{"formula": "interstitial O near the interface of SiO2 on the polar faces of 4H-SiC", "case": "2.2 Å into the 4H-SiC from interface 2, the C face, (000-1), of 4H-SiC against SiO2, bonded to 3 Si at charge +2, bonded to 1 C + 2 Si at charge -2", "xc": "TASK", "remark": "one site in one model; shallow levels aren't counted; includes a wider rearrangement of the stack; involves a charge that breaks a bond of the interface's own; the defect moves or rebonds away from this site; its depth differs with its charge", "stable charge with the Fermi level at the VBM of 4H-SiC [e]": 2, "stable charge with the Fermi level at the CBM of 4H-SiC [e]": -2}